DFT results

PBEsol gives Zn substituting for Hf in rock-salt HfC (Fm-3m) (1 in 16) a near-Fermi-level density of states (DOS, window half-width ≈ 0.4 eV) of 0.233 states/eV per atom.